Q: What does r2SCAN+rVV10 with HSE06 band edges give for F-43m BP(110) on F-43m GaN(110)?
A: The band offset VBM(film) − VBM(substrate) is 2.02 eV and the band offset CBM(film) − CBM(substrate) is 0.965 eV.

Task: estimate the r2SCAN+rVV10 result for rhombohedral RbYS2(10-14) with a cubic SrS(100) overlayer.
Answer: work per unit area to separate the interface into two free surfaces 1.01 J m-2, shortest film–substrate distance 2.84 Å and interface dipole potential step ΔV -0.167 eV

Task: estimate the r2SCAN+rVV10 result for orthorhombic AlGaN2(110) [wurtzite (10-10)] with a cuprite Cu2O(111) overlayer, lattice match 2.
Answer: work per unit area to separate the interface into two free surfaces 2.40 J m-2, shortest film–substrate distance 1.79 Å and interface dipole potential step ΔV 0.0881 eV

Task: estimate the r2SCAN+rVV10 result for rhombohedral KPrS2(0001) with a cubic KCl(100) overlayer, lattice match 3.
Answer: work per unit area to separate the interface into two free surfaces 0.256 J m-2, shortest film–substrate distance 2.95 Å and interface dipole potential step ΔV 1.37 eV

Q: What does r2SCAN+rVV10 give for orthorhombic CaTiO3(010) with a cubic YZn(100) overlayer?
A: The shortest film–substrate distance is 2.26 Å and the interface dipole potential step ΔV is -0.574 eV.

Q: What does r2SCAN+rVV10 give for CuAu(101) on a MgTiO3(10−14) substrate (remark: this method failed a lab check: a work of adhesion's change between two substrates)?
A: The reversible work per unit area to separate the interface into two free surfaces is 0.780 J m-2, the work of adhesion (capped at twice the metal surface energy) is 0.775 J m-2 and the equilibrium contact angle is 117 deg.

Q: What does r2SCAN+rVV10 give for cubic BAs(100) with a B2 SmRh(100) overlayer, lattice match 2?
A: The shortest film–substrate distance is 2.04 Å and the interface dipole potential step ΔV is -0.606 eV.

Task: estimate the HSE result for Mg4HgAl2Te8 (I-4m2) (carriers: electrons).
Answer: HSE06 electron effective mass along the lightest direction 0.16 m0, HSE06 electron effective mass along the heaviest direction 0.20 m0, assured DOS mass md* for electrons from HSE06 0.16 m0, n-type Fermi surface complexity factor Nv*K* from HSE06 0.9, assured Nv*K* for electrons (HSE06) 0.9 and minimum vertical separation between the two lowest conduction bands near the CBM (HSE06) 0.57 eV

Q: What does r2SCAN+rVV10 give for tetragonal Ga2AsP(100) [zincblende (110)] with a mullite-type Bi2Al4O9(010) overlayer?
A: The work per unit area to separate the interface into two free surfaces is 0.559 J m-2, the shortest film–substrate distance is 1.90 Å and the interface dipole potential step ΔV is -1.29 eV.

Task: estimate the r2SCAN+rVV10 with HSE06 band edges result for the cubic LiBr(100)/tetragonal Bi2O2Se(101) heterointerface.
Answer: band offset VBM(film) − VBM(substrate) -1.62 eV and band offset CBM(film) − CBM(substrate) 3.56 eV

Q: What does r2SCAN+rVV10 give for hexagonal InN(11-20) with a cubic TbHg(100) overlayer, lattice match 2 (remark: this method failed a lab check: work of separation)?
A: The work per unit area to separate the interface into two free surfaces is 3.21 J m-2.

Task: estimate the r2SCAN+rVV10 result for cubic In2O3(110) with a cubic Laves phase MgCu2(110) overlayer (remark: this method failed a lab check: work of separation).
Answer: work per unit area to separate the interface into two free surfaces 2.31 J m-2

Task: estimate the r2SCAN+rVV10 result for cubic Ge(100) with a hexagonal WC(10-10) overlayer.
Answer: shortest film–substrate distance 2.04 Å and interface dipole potential step ΔV 1.02 eV

Task: estimate the r²SCAN result for Sc2HfInB4 (P-6m2).
Answer: ρ_calc 6.75 g cm⁻³, atomization energy per atom 6.04 eV atom⁻¹ and DOS(EF) 0.362 per eV per atom

Task: estimate the r2SCAN+rVV10 result for cubic NaCl(100) with a cubic RuAl(110) overlayer, lattice match 2.
Answer: shortest film–substrate distance 2.78 Å and interface dipole potential step ΔV 1.53 eV

Task: estimate the r2SCAN+rVV10 with HSE06 band edges result for the cubic KZnF3(110)/cubic Ba2MgWO6(110) heterointerface, lattice match 2.
Answer: band offset VBM(film) − VBM(substrate) -1.57 eV and band offset CBM(film) − CBM(substrate) 0.523 eV

Q: What does r2SCAN+rVV10 give for orthorhombic La2TiO5(001) with a pyrochlore-type La2Zr2O7(110) overlayer?
A: The work per unit area to separate the interface into two free surfaces is 1.77 J m-2, the shortest film–substrate distance is 1.92 Å and the interface dipole potential step ΔV is 0.255 eV.

Q: What does r2SCAN+rVV10 with HSE06 band edges give for P-31m Ta2N(10-10) on P3121 GaPO4(10-10) (remark: this method failed a lab check: a barrier's change between two metals on one substrate)?
A: The n-type barrier height is 0.492 eV and the p-type barrier height is 6.22 eV.

Q: What does r²SCAN give for CaGaGeN3 (Cc)?
A: The ρ_calc is 4.81 g cm⁻³, the decomposition energy ΔEd (compound minus competing phases) is 5 meV/atom and the atomization energy per atom is 4.61 eV atom⁻¹.

Q: What does r2SCAN+rVV10 give for cubic BaSnO3(100) with a cubic RhSi(100) overlayer?
A: The shortest film–substrate distance is 1.72 Å and the interface dipole potential step ΔV is 0.373 eV.

Q: What does r2SCAN+rVV10 give for triclinic HfZrO4(001) [baddeleyite (001)] with a rhombohedral Sb2Te3(0001) overlayer?
A: The work per unit area to separate the interface into two free surfaces is 0.378 J m-2, the shortest film–substrate distance is 2.96 Å and the interface dipole potential step ΔV is -0.458 eV.

Q: What does r2SCAN+rVV10 with HSE06 band edges give for Fddd Sc2Te3(001) on P-4m2 AlInAs2(100) [zincblende (110)]?
A: The band offset VBM(film) − VBM(substrate) is 0.435 eV and the band offset CBM(film) − CBM(substrate) is -0.634 eV.

Task: estimate the r²SCAN result for V2WCo (P4/mmm).
Answer: modulus of elasticity in shear 72 GPa and elastic modulus (E) 195 GPa

Task: estimate the r2SCAN+rVV10 with HSE06 band edges result for the rhombohedral Sr3P2O8(01-12)/cubic InP(110) heterointerface.
Answer: band offset VBM(film) − VBM(substrate) -2.68 eV and band offset CBM(film) − CBM(substrate) 3.47 eV